DFT results

perovskite CaTiO₃ with 2 substitutional Bi_Ca and 1 V_Ca in 8 formula units, min-energy config. found, stress = 0, SG Pm, axes a_pc ≤ b_pc ≤ c_pc by PBEsol on r²SCAN+rVV10 geometries (remark: this method missed its lab check) -> a-axis high-frequency permittivity ε_∞ 6.71, high-frequency dielectric constant along b 6.53, optical dielectric constant along the c axis 6.67
tungsten disulphide, S PKA, 2H polytype, bonded to 3 W, 150-atom supercell at 0 K, r2SCAN+rVV10 lattice, recoil along [-1 0.24 0.76 0.03], 38° off a bond direction, passing 0.9 Å from the S atom 3.0 Å ahead, single trajectory at 20.6 eV recoil by r²SCAN molecular dynamics -> instantaneous KE of the primary recoil (t = 39.47 fs) 7.45 eV, instantaneous KE of the primary recoil (t = 61.55 fs) 1.22 eV, instantaneous KE of the primary recoil (t = 90.28 fs) 0.90 eV, instantaneous KE of the primary recoil (t = 133.09 fs) 0.20 eV, instantaneous KE of the primary recoil (t = 199.65 fs) 0.11 eV, instantaneous KE of the primary recoil (t = 295.62 fs) 0.35 eV